{"compound": "BiScTe3", "space_group": "Pnma, #62", "method": "r²SCAN+rVV10", "volume [Å³ per atom]": 32.9}